DFT results

At the PBEsol level, hexagonal Rb3Sb [P63/mmc] shows a lowest zone-center optical phonon frequency (negative if imaginary) of 30.27 cm⁻¹.
According to PBEsol, LaIr3B2 [P6/mmm] has a c-axis resistivity due to electron-phonon scattering at 300 K of 39.39 micro-ohm cm.
At the GW (G0W0 from PBE) level, BeZnS₂ [P3m1] ((0001) biaxial strain, ε∥ = +3%, ε⊥ = 0) shows a computed smallest direct gap of 4.464 eV.
According to CHGNet 0.3.0 (machine-learned potential), B2 LuAu [Pm-3m] (+3% biaxial strain in the (001) plane, other dimensions held) (remark: without LO-TO splitting) has a top zone-centre optical mode of 25 cm⁻¹.